Simulation summary

orthorhombic Y-Ru-Rh compound Y4Ru3Rh (Pmmm) was studied in r2SCAN, where its bulk modulus equals 119 GPa.